DFT results

At the r2SCAN meta-GGA level, a recoil event initiated on the phosphorus sublattice of InP (indium phosphide) [F-43m] (bonded to 4 In, 144-atom cell at 0 K, kicked about 3° off [111], 68° from pointing at a bonded neighbour, on a line that passes 2.2 Å from the In atom 4.4 Å ahead, one trajectory after a recoil of 9.09 eV) (remark: not checked against measurements) shows a maximum potential energy along the trajectory relative to the perfect crystal of 8.28 eV.

According to PBEsol on r2SCAN geometries, a recoil event initiated on the gallium sublattice of GaP (gallium phosphide) [F-43m] (bonded to 4 P, 144-atom cell at 0 K, kicked along [0.27 -0.77 1], 48° from pointing at a bonded neighbour, on a line that passes 0.9 Å from the Ga atom 3.8 Å ahead, one trajectory after a recoil of 13.1 eV) (remark: not checked against measurements) has a maximum potential energy along the trajectory relative to the perfect crystal of 8.99 eV.

According to r2SCAN molecular dynamics, a recoiling O atom in InGaZnO4 (layered, Ga/Zn-ordered structure, axes b < a < c, bonded to 2 Ga and 2 Zn, 182-atom cell at 0 K, kicked along [0.39 -1 -0.17], 62° from pointing at a bonded neighbour, on a line that passes 0.5 Å from the O atom 4.2 Å ahead, one trajectory after a recoil of 14.3 eV) (remark: may be off, as a trajectory didn't conserve energy well; may depend on the k-points and the cell's size) has a PE at 2.57 fs, referenced to the perfect lattice of 0.64 eV, a PE at 4.29 fs, referenced to the perfect lattice of 1.44 eV, a PE at 6.03 fs, referenced to the perfect lattice of 2.26 eV, a PE at 8.74 fs, referenced to the perfect lattice of 3.37 eV, a PE at 12.58 fs, referenced to the perfect lattice of 4.99 eV and a PE at 19.1 fs, referenced to the perfect lattice of 7.88 eV.

According to HSE06 on r2SCAN geometries, a recoil event initiated on the silicon sublattice of SiO2 (silica) (α-quartz structure, bonded to 4 O, 180-atom cell at 0 K, kicked along [0.27 -1 0.73 -0.64], 49° from pointing at a bonded neighbour, on a line that passes 1.2 Å from the O atom 3.3 Å ahead, one trajectory after a recoil of 35.7 eV) (remark: not checked against measurements) has a maximum potential energy along the trajectory relative to the perfect crystal of 29.74 eV.

At the r2SCAN molecular dynamics level, a recoil event initiated on the gallium sublattice of GaSb (gallium antimonide) [F-43m] (bonded to 4 Sb, 144-atom cell at 0 K, kicked about 3° off [-1-1-1], 68° from pointing at a bonded neighbour, on a line that passes 2.3 Å from the Sb atom 4.5 Å ahead, one trajectory after a recoil of 6.31 eV) shows a PE at 5.19 fs, referenced to the perfect lattice of 0.15 eV, a PE at 7.91 fs, referenced to the perfect lattice of 0.30 eV, a PE at 13.47 fs, referenced to the perfect lattice of 0.68 eV, a PE at 19.22 fs, referenced to the perfect lattice of 1.05 eV, a PE at 28.25 fs, referenced to the perfect lattice of 1.54 eV and a PE at 41.08 fs, referenced to the perfect lattice of 2.15 eV.

At the r2SCAN molecular dynamics level, a recoil event initiated on the arsenic sublattice of AlAs (aluminum arsenide) [F-43m] (bonded to 4 Al, 144-atom cell at 0 K, kicked along [0.32 -0.48 1], 26° from pointing at a bonded neighbour, on a line that passes 1.1 Å from the Al atom 2.2 Å ahead, one trajectory after a recoil of 18.8 eV) shows a PE at 59.64 fs, referenced to the perfect lattice of 10.86 eV, a PE at 90.49 fs, referenced to the perfect lattice of 14.10 eV, a PE at 134.32 fs, referenced to the perfect lattice of 15.35 eV, a PE at 202.5 fs, referenced to the perfect lattice of 15.20 eV, a PE at 299.89 fs, referenced to the perfect lattice of 13.59 eV and a PE at 450.99 fs, referenced to the perfect lattice of 9.41 eV.

According to r2SCAN molecular dynamics, a recoil event initiated on the tellurium sublattice of Sb2Te3 (antimony telluride) (tetradymite structure, bonded to 6 Sb, 140-atom cell at 0 K, at r2SCAN+rVV10's lattice, kicked about 3° off [11-20], 45° from pointing at a bonded neighbour, on a line that passes 0.2 Å from the Te atom 4.3 Å ahead, one trajectory after a recoil of 22.6 eV) has a PE at 882.11 fs, referenced to the perfect lattice of 9.00 eV and a PE at 1324.61 fs, referenced to the perfect lattice of 7.99 eV.

According to HSE06 on r2SCAN geometries, a recoil event initiated on the molybdenum sublattice of MoS2 (molybdenum disulfide) (2H polytype, bonded to 6 S, 150-atom cell at 0 K, at r2SCAN+rVV10's lattice, kicked along [-0.32 1 -0.68 -0.47], 16° from pointing at a bonded neighbour, on a line that passes 0.7 Å from the S atom 2.3 Å ahead, one trajectory after a recoil of 22.6 eV) (remark: not checked against measurements) has a maximum potential energy along the trajectory relative to the perfect crystal of 19.72 eV.